Calculated properties

Formula	Symmetry	Method	Result
NiRhPt	Cm	r2SCAN meta-GGA	DOS(EF) (with SOC) 1.14 per eV per atom; SOC-corrected cohesive energy 5.04 eV/atom
MoPt2Ge3	Pmc2_1, no. 26	r2SCAN meta-GGA	DOS(EF) (with SOC) 0.22 per eV per atom
AuGaGe	P63mc	r2SCAN meta-GGA	DOS(EF) (with SOC) 0.24 per eV per atom
Zr2Pt9Ag	P4/mmm, no. 123	r2SCAN meta-GGA	DOS(EF) (with SOC) 0.70 per eV per atom
Y2RuIrIn	Imm2, no. 44	r2SCAN meta-GGA	DOS(EF) (with SOC) 0.49 per eV per atom
FePd3Pt4	C2/m, no. 12	r2SCAN meta-GGA	DOS(EF) (with SOC) 0.91 per eV per atom
HfV2Pd9	P4/mmm, no. 123	r2SCAN meta-GGA	DOS(EF) (with SOC) 0.46 per eV per atom
La6NiPt2	P2_1/c, no. 14	r2SCAN meta-GGA	DOS(EF) (with SOC) 0.92 per eV per atom; SOC-corrected cohesive energy 4.86 eV/atom
Ba2PtSn2	C2/m	r2SCAN meta-GGA	DOS(EF) (with SOC) 0.51 per eV per atom
CsCl-type PuRu	Pm-3m, no. 221	r2SCAN meta-GGA	DOS(EF) (with SOC) 1.61 per eV per atom
SrLaPt	Pmmn, no. 59	r²SCAN+rVV10	DOS(EF) (with SOC) 0.76 per eV per atom
Hf2NiAl3	P6_3/mmc, no. 194	r2SCAN meta-GGA	DOS(EF) (with SOC) 0.69 per eV per atom; SOC-corrected cohesive energy 5.15 eV/atom
Hf3Co2Rh	Cmmm, no. 65	r2SCAN meta-GGA	DOS(EF) (with SOC) 0.48 per eV per atom; SOC-corrected cohesive energy 6.01 eV/atom
Ca4Ga2Sn5	P2/m, no. 10	r2SCAN meta-GGA	DOS(EF) (with SOC) 0.39 per eV per atom
MnNi2Pt	I-4m2, no. 119	r2SCAN meta-GGA	DOS(EF) (with SOC) 1.13 per eV per atom; SOC-corrected cohesive energy 4.67 eV/atom
V2IrPd5	Amm2, no. 38	r2SCAN meta-GGA	DOS(EF) (with SOC) 0.74 per eV per atom
Nb2CoPt9	P4/mmm, no. 123	r2SCAN meta-GGA	DOS(EF) (with SOC) 0.33 per eV per atom; SOC-corrected cohesive energy 5.80 eV/atom
GdPtSi	I4_1md, no. 109	r2SCAN meta-GGA	DOS(EF) (with SOC) 0.53 per eV per atom
Zn2Ni3SbO8	R-3m	r²SCAN+U	DOS(EF) (with SOC) 0.18 per eV per atom
HfCu9In2	R-3m, no. 166	r2SCAN meta-GGA	DOS(EF) (with SOC) 0.50 per eV per atom
Sc2Au4Al3	Cmce, no. 64	r2SCAN meta-GGA	DOS(EF) (with SOC) 0.36 per eV per atom
HfTiTa2B4	Pmm2, no. 25	r2SCAN meta-GGA	DOS(EF) (with SOC) 0.43 per eV per atom; SOC-corrected cohesive energy 7.16 eV/atom
Y5Si2Bi	I4/mcm, no. 140	r2SCAN meta-GGA	DOS(EF) (with SOC) 0.70 per eV per atom
InSn2S4	Cmmm	r2SCAN meta-GGA	DOS(EF) (with SOC) 0.26 per eV per atom